epitaxial Ni strained to the in-plane lattice of V(100)
functional: r2SCAN+rVV10
remark: this method missed its lab check on wetting; the slab's magnetism may be an artefact
energy per atom to add monolayer 1 from the unstrained bulk metal (negative if it wets): -0.36 eV
energy per atom to add monolayer 2 from the unstrained bulk metal: 0.12 eV
energy per atom to add monolayer 3 from the unstrained bulk metal: 0.12 eV
change in surface energy from the first monolayer, against the bulk metal: -0.65 J/m²
binding energy per atom of the first monolayer against free atoms (positive if bound): 5.21 eV
energy per atom to bury the first monolayer under the substrate's top layer: 0.13 eV

epitaxial Pd strained to the in-plane lattice of Cu(110)
functional: r2SCAN+rVV10
remark: this method missed its lab check on wetting; this method wrongly makes the bulk metal magnetic
energy per atom to add monolayer 1 from the unstrained bulk metal (negative if it wets): -0.13 eV
energy per atom to add monolayer 2 from the unstrained bulk metal: 0.22 eV
energy per atom to add monolayer 3 from the unstrained bulk metal: 0.19 eV
change in surface energy from the first monolayer, against the bulk metal: -0.24 J/m²

pseudomorphic Pd on Al(110)
functional: DFT-PBEsol
remark: the same calculation in r2SCAN+rVV10 missed its lab check on wetting
energy per atom to add monolayer 1 from the unstrained bulk metal (negative if it wets): -1.37 eV
energy per atom to add monolayer 2 from the unstrained bulk metal: 0.11 eV
energy per atom to add monolayer 3 from the unstrained bulk metal: 0.07 eV
change in surface energy from the first monolayer, against the bulk metal: -1.92 J/m²
binding energy per atom of the first monolayer against free atoms (positive if bound): 5.81 eV
energy per atom to bury the first monolayer under the substrate's top layer: -0.04 eV

epitaxial Ag strained to the in-plane lattice of Nb(100)
functional: r2SCAN+rVV10
remark: this method missed its lab check on wetting
energy per atom to add monolayer 1 from the unstrained bulk metal (negative if it wets): -0.36 eV
energy per atom to add monolayer 2 from the unstrained bulk metal: -0.15 eV
energy per atom to add monolayer 3 from the unstrained bulk metal: 0.07 eV
change in surface energy from the first monolayer, against the bulk metal: -0.53 J/m²
binding energy per atom of the first monolayer against free atoms (positive if bound): 3.53 eV
energy per atom to bury the first monolayer under the substrate's top layer: 1.82 eV

pseudomorphic Cu on Re(0001)
functional: rev-vdW-DF2
remark: the same calculation in r2SCAN+rVV10 missed its lab check on wetting
energy per atom to add monolayer 1 from the unstrained bulk metal (negative if it wets): -0.17 eV
energy per atom to add monolayer 2 from the unstrained bulk metal: 0.00 eV
energy per atom to add monolayer 3 from the unstrained bulk metal: 0.10 eV
change in surface energy from the first monolayer, against the bulk metal: -0.42 J/m²
binding energy per atom of the first monolayer against free atoms (positive if bound): 3.77 eV
energy per atom to bury the first monolayer under the substrate's top layer: 1.14 eV

epitaxial Ag strained to the in-plane lattice of Hf(0001)
functional: rev-vdW-DF2
remark: the same calculation in r2SCAN+rVV10 missed its lab check on wetting
energy per atom to add monolayer 1 from the unstrained bulk metal (negative if it wets): -0.45 eV
energy per atom to add monolayer 2 from the unstrained bulk metal: 0.12 eV
energy per atom to add monolayer 3 from the unstrained bulk metal: 0.16 eV
change in surface energy from the first monolayer, against the bulk metal: -0.82 J/m²
binding energy per atom of the first monolayer against free atoms (positive if bound): 3.22 eV
energy per atom to bury the first monolayer under the substrate's top layer: 0.90 eV

pseudomorphic Ta on monolayer WS2
functional: DFT-PBEsol
remark: the same calculation in r2SCAN+rVV10 missed its lab check on wetting
energy per atom to add monolayer 1 from the unstrained bulk metal (negative if it wets): 2.12 eV
energy per atom to add monolayer 2 from the unstrained bulk metal: -0.04 eV
energy per atom to add monolayer 3 from the unstrained bulk metal: 0.12 eV
change in surface energy from the first monolayer, against the bulk metal: 3.96 J/m²
binding energy per atom of the first monolayer against free atoms (positive if bound): 6.81 eV

epitaxial Os strained to the in-plane lattice of Ag(110)
functional: DFT-PBEsol
remark: the same calculation in r2SCAN+rVV10 missed its lab check on wetting
energy per atom to add monolayer 1 from the unstrained bulk metal (negative if it wets): 3.70 eV
energy per atom to add monolayer 2 from the unstrained bulk metal: -0.67 eV
change in surface energy from the first monolayer, against the bulk metal: 5.11 J/m²
binding energy per atom of the first monolayer against free atoms (positive if bound): 5.76 eV
energy per atom to bury the first monolayer under the substrate's top layer: -0.92 eV